DFT results

CoCuCr4O8 (F-43m), on the lattice of CoCuRh4O8
functional: RPBE
D(E) averaged from about 0.4 eV below to about 0.4 eV above E_F: 0.362 states/eV per atom
spin polarisation near the Fermi level: 87.72 %
highest spin magnetic moment among all atomic sites: 2.809 Bohr magnetons

hexagonal WMo₂ReSe₈ (P6̄m2, #187), +2% (0001) biaxial strain
functional: DFT-LDA
remark: doubtful: the average over energy may be far from the value at the Fermi level itself, and can even change the other way
D(E) averaged from about 0.4 eV below to about 0.4 eV above E_F: 0.268 states/eV per atom

orthorhombic Mo₃C₂ (Pnma, #62)
functional: DFT (PBE)
D(E) averaged from about 0.4 eV below to about 0.4 eV above E_F: 0.456 states/eV per atom

AuZn (Pm-3m), on the lattice of MnZn
functional: vdW-DF-cx
D(E) averaged from about 0.4 eV below to about 0.4 eV above E_F: 0.202 states/eV per atom

monoclinic WVO₄ (Pc, #7)
functional: r2SCAN meta-GGA
remark: doubtful: the average over energy may be far from the value at the Fermi level itself, and can even change the other way
D(E) averaged from about 0.4 eV below to about 0.4 eV above E_F: 0.384 states/eV per atom

monoclinic Co₃Pd₂Si₁₀ (C2/m, #12)
functional: DFT (PBEsol)
D(E) averaged from about 0.4 eV below to about 0.4 eV above E_F: 0.228 states/eV per atom

orthorhombic TaNbMoSi₆ (P222₁, #17), P2221-type order, 0% pairs of dissimilar atoms
functional: LAK
D(E) averaged from about 0.4 eV below to about 0.4 eV above E_F: 0.259 states/eV per atom

monoclinic LuScFe₄O₈ (C2/m, #12)
functional: DFT (PBEsol)
remark: not the ground state
D(E) averaged from about 0.4 eV below to about 0.4 eV above E_F: 0.505 states/eV per atom
spin polarisation near the Fermi level: -56.30 %
highest spin magnetic moment among all atomic sites: 3.503 Bohr magnetons